DFT results

According to ωB97M-V//PBE0-D3(BJ), the gas-phase reaction LaCl3(NH2Me) → LaCl3 + MeNH2 (remark: not checked against measurements) has a BDE_298 of 128.0 kJ/mol, a Δ<sub>r</sub>G (298 K, 1 bar) of 83 kJ/mol, a Δ<sub>r</sub>G (500 K, 1 bar) of 50 kJ/mol and a Δ<sub>r</sub>G (700 K, 1 bar) of 17 kJ/mol.

According to r2SCAN-D4//PBE0-D3(BJ), the gas-phase reaction YCp2(OtBu) → YCp2 + OtBu (remark: not checked against measurements) has a BDE_298 of 469.4 kJ/mol.